Crystal; System; Theory; Remark; Result
β-Si3N4(10-10) with 4.5 NH2 and 4.5 NH per nm²; etch step (*N)3Si(OH) + H2O(g) + H2O(g) → (*N)2Si(OH)2 + *NH + H2O(g) (H2O breaking the Si-N back bond, with a second H2O as the proton's relay), 1.32 nm² cell; RPBE//r2SCAN+rVV10; not checked against measurements; "coadsorption energy E_coads of both reactant molecules (negative = bound) -0.49 eV; reaction energy from separated reactants to separated products 0.72 eV; E(separated products) − E(separated reactants) at the best site found 0.09 eV; ΔE (separated reactants → adsorbed products) 0.77 eV"
α-cristobalite SiO2(101) surface with 4.9 single silanols/nm²; "etch step (*O)3SiF + HF(g) + H2O(g) → (*O)2SiF2 + *OH + H2O(g) (HF breaking the Si-O back bond, with H2O as the proton's relay; biaxially strained by -2%), 1.57 nm² cell"; HSE06-D3(BJ)//r2SCAN+rVV10 with a CCSD(T) cluster correction; not checked against measurements; "coadsorption energy E_coads of both reactant molecules (negative = bound) -1.14 eV; reaction energy from separated reactants to separated products 0.35 eV; ΔE (separated reactants → adsorbed products) -0.33 eV"
Si0.5Ge0.5(100), with OH on each dimer's Si and H on its Ge, on alternate sides of the row; etch step (*GeH)(*Si)2Si(OH) + HF(g) + HF(g) → (*GeH)(*Si)2SiF + HF(g) + H2O(g) (HF replacing OH, with a second HF as the proton's relay), at the Si that starts bonded to O at 1.66, Si at 2.35, Si at 2.36 and Ge at 2.47 Å, whose 1.66 Å bond breaks, 1.22 nm² cell; HSE06-D3(BJ)//r2SCAN+rVV10; "not checked against measurements; one random arrangement of the alloy"; "coadsorption energy E_coads of both reactant molecules (negative = bound) -1.32 eV; reaction energy from separated reactants to separated products -0.36 eV; ΔE (separated reactants → adsorbed products) -1.11 eV; energy cost of releasing both volatile products from the surface into the gas phase 0.75 eV"
Ge(100)-(2×1) bearing one H and one SH per dimer, with the SH groups lined up along one side of the row; etch step (*Ge)2(*GeH)Ge(SH) + HF(g) + HF(g) → (*Ge)2(*GeH)GeF + HF(g) + H2S(g) (HF replacing SH, with a second HF as the proton's relay), at a site where one Ge atom starts bonded to S at 2.26, Ge at 2.45, Ge at 2.46, Ge at 2.50 Å, 1.28 nm² cell; rev-vdW-DF2//r2SCAN+rVV10; not checked against measurements; coadsorption energy of the two molecules before reaction (negative = bound) -0.90 eV